We ran r²SCAN on amorphous Fe0.6B0.22Ti0.18 (remark: a learned potential made the glass) and found that its density is 6.614 g/cm³, its mean coordination is 12.2, its mean bond length is 2.521 Å and its formation energy is -0.0829 eV/atom.

When amorphous Sn48Ga35In17 oxide is calculated with r2SCAN+rVV10 (remark: a learned potential made the glass), the density is 6.212 g/cm³, the Young's modulus is 127 GPa, the mean coordination of the cations is 5.45, the mean bond length is 2.028 Å and the formation energy is -1.83 eV/atom.

We ran r²SCAN on amorphous W-N (40 at.% N, balance W) (remark: a learned potential made the glass) and found that its density is 14.88 g/cm³, its mean coordination is 8.64, its mean bond length is 2.567 Å and its formation energy is -0.00990 eV/atom.

When amorphous Sb0.48Te0.27Se0.15In0.1 is calculated with r2SCAN+rVV10 (remark: a learned potential made the glass), the density is 5.906 g/cm³, the Young's modulus is 27.3 GPa, the mean coordination is 2.97, the mean bond length is 2.853 Å and the formation energy is -0.0738 eV/atom.

When amorphous SnZnOx (Sn:Zn = 70:30) is calculated with r2SCAN+rVV10 (remark: a learned potential made the glass), the density is 6.373 g/cm³, the Young's modulus is 129 GPa, the mean coordination of the cations is 5.47, the mean bond length is 2.050 Å and the formation energy is -1.72 eV/atom.

We ran a learned potential on amorphous Si0.46Sr0.31Al0.23O1.58 and found that its density is 3.163 g/cm³, its number density is 68.64 atoms/nm³ and its mean coordination of the cations is 4.966.

We ran r2SCAN+rVV10 on amorphous Se0.54Si0.19Te0.15Sb0.12 (remark: a learned potential made the glass) and found that its density is 4.194 g/cm³, its Young's modulus is 13.3 GPa, its mean coordination is 2.54, its mean bond length is 2.453 Å and its formation energy is -0.255 eV/atom.

When amorphous In53Al30Ga11Si6 oxide is calculated with r2SCAN+rVV10 (remark: a learned potential made the glass), the density is 5.486 g/cm³, the Young's modulus is 112 GPa, the mean coordination of the cations is 5.09, the mean bond length is 2.004 Å and the formation energy is -2.31 eV/atom.

When amorphous silicon aluminum yttrium oxynitride (Si0.51Al0.31Y0.18O1.388N0.245) is calculated with a learned potential, the density is 3.129 g/cm³, the number density is 77.11 atoms/nm³ and the mean coordination of the cations is 4.551.

When amorphous Co0.62Nb0.16B0.15Zr0.07 is calculated with r²SCAN (remark: a learned potential made the glass), the density is 8.345 g/cm³, the mean coordination is 12.1, the mean bond length is 2.556 Å and the formation energy is -0.0610 eV/atom.

When amorphous Nb0.53Ga0.33Ti0.14O2.1 is calculated with r2SCAN+rVV10 (remark: a learned potential made the glass), the density is 4.462 g/cm³, the Young's modulus is 78.7 GPa, the mean coordination of the cations is 5.23, the mean bond length is 1.932 Å and the formation energy is -2.66 eV/atom.

We ran r²SCAN on amorphous Co0.56B0.26Hf0.18 (remark: a learned potential made the glass) and found that its density is 10.18 g/cm³, its mean coordination is 11.7, its mean bond length is 2.494 Å and its formation energy is -0.195 eV/atom.